Simulation summary

Task: estimate the BEEF-vdW result for a neutral Cl-site vacancy (site 2 of 2) in CaInCl$_3$ (space group #63) (30-atom cell).
Answer: total magnetization of the cell 0.999 Bohr magnetons and largest single-site spin moment (m$_{max}$) 0.099 Bohr magnetons

Q: What does HSE06 hybrid DFT give for the (11$\bar{2}$0) face of La$_3$N$_2$S (space group #164) (7.6 Å film)?
A: The electronic density of states near the Fermi level (within about 0.2 eV) is 0.402 states/eV per atom.

Task: estimate the DFT-LDA result for the (0001) face of VRh$_3$ (space group #194) (6.4 Å film) (remark: doubtful: it includes the strain energy of another functional's geometry).
Answer: surface formation energy 2.93 J m-2

Task: estimate the r2SCAN meta-GGA result for YZrCu2Ga2 (space group P-6m2).
Answer: calculated band gap 0.00 eV